First-principles data

Formula	Space group	System	Functional	Remark	Result
monoclinic Rb2Na3LiH6	C2, No. 5	-	r2SCAN+D3(BJ)	doubtful: the cell and its end members may not have kept one structure	mixing energy relative to RbNa2H3 and RbLi2H3 in the Immm structure 11.12 meV/atom
trigonal W3SnS6Se2	P3m1, No. 156	-	r2SCAN+D3(BJ)	-	frequency of the lowest Γ-point optical mode (negative values denote imaginary frequencies) 14.07 cm-1
MgCaZn3O5	Imm2	-	PBEsol	without LO-TO splitting	highest Γ-point phonon frequency 577 cm-1
orthorhombic Sc2NiBi	Amm2, No. 38	-	HSE06	-	frequency of the lowest Γ-point optical mode (negative values denote imaginary frequencies) 80.07 cm-1
ZrS	P4/nmm	-	PBEsol	doubtful	average Fermi velocity 5.063 10⁵ m/s
Ga2Al5P4Sb3	R3m	+1.5% biaxial strain in the (11-20) plane	PBEsol	-	energy relative to the unstrained structure 4.354 meV/atom; mean in-plane stress (negative in compression) 2.000 GPa
TaW3Mo4	Pmmm	-	HSE12s	-	calculated energy band gap 0.00 eV
rhombohedral Ba2AuP	R-3m, No. 166	-	PBEsol	doubtful	one-third of the trace of the high-frequency dielectric tensor 12.07; n_avg (long-wavelength limit, mean over directions) 3.475